{"formula": "Si3N4(0001) (β phase, NH2: 6.0 nm⁻², NH: 6.0 nm⁻²)", "case": "surface N atom (bonded to H and Si, and to Zr of the adsorbate; accepting an H bond from N; 0.1 Å above the adsorbate-free surface's top heavy atom) beside the adsorbed product of the step N-H* + Zr(NMe2)4 → N-Zr(NMe2)3* + HNMe2, 0.67 nm⁻² coverage", "xc": "r²SCAN on r²SCAN+rVV10 geometries", "remark": "the product may have lower forms", "net Bader charge of the nitrogen atom in the ground state [e]": -1.80, "atoms-in-molecules (AIM) charge on N with the core vacancy present and its charge counted [e]": -1.48}